DFT results

| Compound | Space group | Method | Remark | Enthalpy of formation [eV per atom] |
|---|---|---|---|---|
| ReFe2Si3 | Cmmm | HSE06 | doubtful: it includes the strain energy of another functional's geometry | -0.02 |
| Ta3Mn8Cd | P3m1 | MACE-MPA-0 (machine-learned potential) | - | -0.13 |
| KRhGeS4 | Imma | MACE-MPA-0 (machine-learned potential) | - | -0.44 |
| Ni3AuIn5Sn3 | Cm | HSE06 | - | -0.22 |
| CaIn2O4 (calcium indium oxide) | Fd-3m | r2SCAN | - | -2.27 |
| Li2BeSiTe4 | P1 | BEEF-vdW | doubtful: it includes the strain energy of another functional's geometry | -0.40 |
| SrCaAu2F8 | I422 | OFR2 | doubtful: it includes the strain energy of another functional's geometry | -2.35 |
| ordered PbS0.6Se0.4 | Immm | HSE06 | doubtful: it includes the strain energy of another functional's geometry | -0.57 |